Q: What does transition-state theory on RPBE//r2SCAN+rVV10 give for the etch step (*N)SiF3 + PF5(g) → *N(PF4) + SiF4(g) (PF5 breaking the last Si-N back bond; once the site has reacted with 2 HF; the site also has a dative bond) on (0001) surface of β-Si3N4 with 6.0 NH2 nm⁻² and 6.0 NH nm⁻² (1.50 nm² cell) (remark: r2SCAN+rVV10 missed its lab check on barriers; a higher saddle may lie on the way; other bonds change too; the reference surface relaxed to a lower form)?
A: The log10 of the rate of crossing the barrier in s⁻¹ (from the gas at 1 Torr, per free site, 25 °C) is -46.0, the log10 of the rate of crossing the barrier in s⁻¹ (from the gas at 1 Torr, per free site, 250 °C) is -26.5 and the log10 of the rate of crossing the barrier in s⁻¹ (from the gas at 1 Torr, per free site, 600 °C) is -15.9.

Task: estimate the transition-state theory on r2SCAN+rVV10 result for the etch step (*O)3SiF + HCl(g) → (*O)2SiClF + *OH (HCl breaking the Si-O back bond) on amorphous SiO2 with 1.4 × 10¹⁴ free OH groups/cm² (at the Si that starts bonded to F at 1.58, O at 1.62, O at 1.64 and O at 1.66 Å, whose 1.66 Å bond breaks, 1.45 nm² cell) (remark: this method missed its lab check on barriers; one patch of a glass that a learned potential made; one site of one small amorphous model; the surface is metastable, as it has a lower form).
Answer: log10 of the rate of crossing the barrier in s⁻¹ (from the gas at 1 Torr, per free site, 25 °C) -6.7, log10 of the rate of crossing the barrier in s⁻¹ (from the gas at 1 Torr, per free site, 250 °C) -2.9, log10 of the rate of crossing the barrier in s⁻¹ (from the gas at 1 Torr, per free site, 600 °C) -0.8, log10 of the rate constant of crossing the barrier in s⁻¹ (from the adsorbed state, 25 °C) -2.2, log10 of the rate constant of crossing the barrier in s⁻¹ (from the adsorbed state, 250 °C) 3.7 and log10 of the rate constant of crossing the barrier in s⁻¹ (from the adsorbed state, 600 °C) 6.7

Q: What does transition-state theory on ωB97M-V//r2SCAN+rVV10 give for the etch step (*Si)SiF3 + HF(g) → *SiH + SiF4(g) (HF breaking the last Si-Si back bond) on Si(111), with one H on each top Si atom (1.15 nm² cell) (remark: r2SCAN+rVV10 missed its lab check on barriers)?
A: The log10 of the rate of crossing the barrier in s⁻¹ (from the gas at 1 Torr, per free site, 25 °C) is -20.7, the log10 of the rate of crossing the barrier in s⁻¹ (from the gas at 1 Torr, per free site, 250 °C) is -10.8, the log10 of the rate of crossing the barrier in s⁻¹ (from the gas at 1 Torr, per free site, 600 °C) is -5.4, the log10 of the rate constant of crossing the barrier in s⁻¹ (from the adsorbed state, 25 °C) is -14.5 and the log10 of the rate constant of crossing the barrier in s⁻¹ (from the adsorbed state, 250 °C) is -3.5.

Task: estimate the transition-state theory on HSE06-D3(BJ)//r2SCAN+rVV10 result for the etch step *AsH + HCl(g) → Cl (on 2 Ga) + *AsH-H (HCl splitting its H-Cl bond) on GaAs(100)-(2×2), ending in As dimers with one H each (1.28 nm² cell) (remark: not checked against measurements).
Answer: log10 of the rate of crossing the barrier in s⁻¹ (from the gas at 1 Torr, per free site, 25 °C) -6.8, log10 of the rate of crossing the barrier in s⁻¹ (from the gas at 1 Torr, per free site, 250 °C) -2.5, log10 of the rate of crossing the barrier in s⁻¹ (from the gas at 1 Torr, per free site, 600 °C) -0.1, log10 of the rate constant of crossing the barrier in s⁻¹ (from the adsorbed state, 25 °C) -3.6, log10 of the rate constant of crossing the barrier in s⁻¹ (from the adsorbed state, 250 °C) 3.2 and log10 of the rate constant of crossing the barrier in s⁻¹ (from the adsorbed state, 600 °C) 6.9

Q: What does transition-state theory on rev-vdW-DF2//r2SCAN+rVV10 give for the reaction H2(g) + Cl* → H* + HCl(g) (exchange with a surface group; the two bonds swap partners) at a surface Ge atom on Ge(111) surface covered with adsorbed chlorine (1.25 nm² cell) (remark: not checked against measurements)?
A: The log10 of the rate of crossing the barrier in s⁻¹ (from the gas at 1 Torr, per free site, 300 °C) is -12.9, the log10 of the rate of crossing the barrier in s⁻¹ (from the gas at 1 Torr, per free site, 400 °C) is -10.3 and the log10 of the rate of crossing the barrier in s⁻¹ (from the gas at 1 Torr, per free site, 500 °C) is -8.5.

Q: What does transition-state theory on ωB97M-V//r2SCAN+rVV10 give for the etch step (*Si)2(*SiH)GeH + HCl(g) → (*Si)(*SiH)GeHCl + *SiH (HCl breaking the Ge-Si back bond) on 2×1-reconstructed Si0.5Ge0.5(100) surface, one H per dimer atom (at a site where one Ge atom starts bonded to H at 1.54, Si at 2.40, Si at 2.41, Si at 2.44 Å, 1.22 nm² cell) (remark: r2SCAN+rVV10 missed its lab check on barriers; a lower path may exist; one random arrangement of the alloy; other bonds change too)?
A: The log10 of the rate of crossing the barrier in s⁻¹ (from the gas at 1 Torr, per free site, 25 °C) is -28.0, the log10 of the rate of crossing the barrier in s⁻¹ (from the gas at 1 Torr, per free site, 250 °C) is -14.7, the log10 of the rate of crossing the barrier in s⁻¹ (from the gas at 1 Torr, per free site, 600 °C) is -7.6, the log10 of the rate constant of crossing the barrier in s⁻¹ (from the adsorbed state, 25 °C) is -22.0 and the log10 of the rate constant of crossing the barrier in s⁻¹ (from the adsorbed state, 250 °C) is -7.6.

Task: estimate the transition-state theory on ωB97M-V//r2SCAN+rVV10 with a CCSD(T) cluster correction result for the reaction C2H2(g) → C2H2* (addition to dangling bonds; one C atom bonds to the bare site) at a bare C atom at a step's edge on otherwise H-passivated 4H-SiC(0001) surface with bilayer-high steps (a neighbouring C bears H, 2.62 nm² cell) (remark: r2SCAN+rVV10 missed its lab check on barriers).
Answer: log10 of the rate of crossing the barrier in s⁻¹ (from the gas at 1 Torr, per free site, 1100 °C) 2.6, log10 of the rate of crossing the barrier in s⁻¹ (from the gas at 1 Torr, per free site, 1350 °C) 2.8 and log10 of the rate of crossing the barrier in s⁻¹ (from the gas at 1 Torr, per free site, 1600 °C) 2.9